Computed values

Within PBE, In_Mg (site 1 of 4) in Mg6CuSn (space group Amm2) (doped with 8.33% indium) is found to have a mean dopant-site bond length (CN = 12) of 3.235 angstrom and a change in cell volume per atom of 1.761 %.